First-principles data

With optB86b-vdW, we obtain for Cd₄Bi (space group P-3m1) an average DOS within approximately ±0.2 eV of the Fermi level of 0.393 states/eV per atom.